- Hf₂Ti₃Ir (P6₃/mmc, #194): DFT-r2SCAN g(EF) 1.22 per eV per atom
- SrNi₅Si₂ (Immm, #71): DFT-r2SCAN average QTAIM charge of Sr 1.32 e, average QTAIM charge of Ni -0.37 e, average QTAIM charge of Si 0.26 e
- Ca₂CuAu (P2₁/m, #11): DFT-r2SCAN unscreened Drude plasma energy 4.55 eV, unscreened plasma energy (minimum over polarisation directions) 3.74 eV, lowest plasmon frequency 8.48 eV, plasmonic figure of merit −ε′/ε″ at 633 nm 0.45, fraction of incident sunlight absorbed by an opaque specimen 36 %, daylight transmission at 10 nm thickness 38 %
- Sc₃TaRh₁₂ (P4/mmm, #123): DFT-r2SCAN ρλ figure of merit along the worst transport axis 10.8 ×10⁻¹⁶ Ω m²
- PN₂H (P2/c, #13): DFT-r2SCAN ΔHf -0.47 eV atom⁻¹
- SrTiO₃ (P2₁/m, #11): DFT-r2SCAN n-type DOS effective mass 6.4 m₀, CB effective density of states at 300 K 4e+20 cm^-3, energy separation to the next conduction band 0.11 eV, effective mass of a hole (m*h) 2.6 m₀, hole DOS mass mdh 5.7 m₀, effective density of states in the valence band at 300 K 3.4e+20 cm^-3
- CaPdSi₂ (Cmcm, #63): DFT-r2SCAN electric field gradient Vzz at Ca 1.63 ×10²¹ V/m², η of the EFG at Ca 0.24, Ca quadrupolar coupling magnitude 1.60 MHz, Ca NQR frequency ν_NQR (highest line) 0.342 MHz, electric field gradient Vzz at Pd -5.78 ×10²¹ V/m², η of the EFG at Pd 0.30
- La₇HgBr₁₂ (R-3, #148): r2SCAN+rVV10 ΔHf -1.89 eV atom⁻¹
- La₂PdAgGe₂ (P-6m2, #187): DFT-r2SCAN volume 23.8 Å³/atom
- SrCu₃O₄ (Pm-3n, #223): r2SCAN shifted to the HSE06 gap direct absorption coefficient at 589 nm 0.00 per μm, limiting efficiency of a 0.5-micrometre-thick solar cell based on the direct absorption spectrum 7.9 %
- NaPu₄Br₁₀ (I4/m, #87): DFT-HSE06 computed spin-resolved band gap (one channel) 5.40 eV
- HfNiCu (Cmmm, #65): DFT-r2SCAN D(EF) with spin-orbit interaction 0.34 per eV per atom, cohesive energy with SOC 5.15 eV atom⁻¹
- LaCu₄As₃ (P4/mmm, #123): DFT-r2SCAN unscreened Drude plasma energy 4.21 eV, unscreened plasma energy (minimum over polarisation directions) 3.98 eV, lowest plasmon frequency 14.99 eV, plasmonic figure of merit −ε′/ε″ at 633 nm 0.13, fraction of incident sunlight absorbed by an opaque specimen 46 %, daylight transmission at 10 nm thickness 43 %
- Li₇(NH)₃(NH₂) (Pna2₁, #33): DFT-r2SCAN dNN(N–H) 1.02 angstrom, dNN(Li–N) 1.96 angstrom
- CrRh₅ (Cmmm, #65): DFT-r2SCAN volume 13.6 Å³/atom
- La3CoIn (R-3c): DFT-r2SCAN ρλ figure of merit along the worst transport axis 16.5 ×10⁻¹⁶ Ω m²